Simulation summary

Mo(110) slab, initially bare, with Br surface coverage of 3.6 atoms per square nanometre, reaction 1/2 Br2(g) → Br(surface), 0.84 nm² cell by RPBE//r²SCAN+rVV10 (remark: r2SCAN+rVV10 missed its lab check) → mean energy change of the reaction on going from zero to this coverage -2.35 eV, average reaction energy from 1.2 per nm² to this coverage -2.36 eV
Ni(111) slab, initially bare, with S surface coverage of 19.2 atoms per square nanometre, reaction 1/2 S2(g) → S(surface), 0.62 nm² cell by RPBE//r²SCAN+rVV10 (remark: r2SCAN+rVV10 missed its lab check; a rebuilt layer, which a real surface needn't reach; its electronic state is in doubt) → mean energy change of the reaction on going from zero to this coverage -1.32 eV, average reaction energy from 14.4 per nm² to this coverage -1.08 eV
Cu(111) slab, initially bare, with S surface coverage of 18.2 atoms per square nanometre, reaction H2S(g) → S(surface) + H2(g), 0.66 nm² cell by r²SCAN+rVV10 (remark: this method missed its lab check; a rebuilt layer, which a real surface needn't reach) → mean energy change of the reaction on going from zero to this coverage -0.69 eV
H-covered TiN(100) at a coverage of 22.4 H atoms/nm², starting from the clean surface, reaction 1/2 H2(g) → H(surface), 0.71 nm² cell by RPBE//r²SCAN+rVV10 (remark: not checked against measurements; a rebuilt layer, which a real surface needn't reach) → mean energy change of the reaction on going from zero to this coverage 0.12 eV, average reaction energy from 16.8 per nm² to this coverage 0.14 eV
initially bare AlN(10-10), after adsorbing 9.7 HF per nm², reaction HF(g) → HF(surface, split or whole), 0.93 nm² cell by RPBE//r²SCAN+rVV10 (remark: not checked against measurements; a rebuilt layer, which a real surface needn't reach) → mean energy change of the reaction on going from zero to this coverage -2.30 eV, average reaction energy from 6.5 per nm² to this coverage -0.72 eV
O-covered Ge(100) at 18.8 O atoms/nm², starting from the clean p(2×2) buckled-dimer surface, reaction H2O(g) → O(surface) + H2(g), 1.28 nm² cell by RPBE//r²SCAN+rVV10 (remark: r2SCAN+rVV10 missed its lab check on metals; a rebuilt layer, which a real surface needn't reach) → mean energy change of the reaction on going from zero to this coverage 0.11 eV
OH-terminated a-InGaZnO4 (rearranged) after substitution of Cl for 3.4 OH per nm², reaction OH(surface) + 1/2 Cl2(g) → Cl(surface) + 1/2 O2(g) + 1/2 H2(g), 1.16 nm² cell by rev-vdW-DF2//r²SCAN+rVV10 (remark: not checked against measurements; a rebuilt layer, which a real surface needn't reach; one patch of a glass that a learned potential made) → mean energy change of the reaction on going from zero to this coverage 0.95 eV
hydroxylated monoclinic HfO2(001) with 7.6×10¹⁴ bridging OH/cm², after adsorbing 0.9×10¹⁴ HCl/cm², reaction HCl(g) → HCl(surface, split or whole), 1.05 nm² cell by r²SCAN+rVV10 (remark: not checked against measurements) → mean energy change of the reaction on going from zero to this coverage -1.68 eV
Si(110), with one H on each top Si atom, after adsorbing 4.8 H per nm², reaction H(g) → H(surface), 1.25 nm² cell by HSE06//r²SCAN+rVV10 (remark: r2SCAN+rVV10 missed its lab check on metals; a rebuilt layer, which a real surface needn't reach) → mean energy change of the reaction on going from zero to this coverage -2.19 eV
rearranged bare (010)-oriented beta-Ga2O3 surface after adsorbing 14.6 × 10¹⁴ H atoms/cm², reaction 1/2 H2(g) → H(surface), 1.37 nm² cell by rev-vdW-DF2//r²SCAN+rVV10 (remark: not checked against measurements; a rebuilt layer, which a real surface needn't reach) → mean energy change of the reaction on going from zero to this coverage -0.35 eV, average reaction energy from 10.2 per nm² to this coverage -0.02 eV
HBr/α-Al2O3(0001) adsorption system (7.3 molecules nm⁻², initially clean surface), reaction HBr(g) → HBr(surface, split or whole), 1.37 nm² cell by r²SCAN+rVV10 (remark: not checked against measurements; a rebuilt layer, which a real surface needn't reach) → mean energy change of the reaction on going from zero to this coverage -1.54 eV, average reaction energy from 5.1 per nm² to this coverage -0.22 eV
initially bare RuAl(110), after adsorbing 8.0 Br per nm², reaction HBr(g) → Br(surface) + 1/2 H2(g), 1.00 nm² cell by RPBE//r²SCAN+rVV10 (remark: r2SCAN+rVV10 missed its lab check; r2SCAN+rVV10's magnetism here may be an artefact) → mean energy change of the reaction on going from zero to this coverage -0.94 eV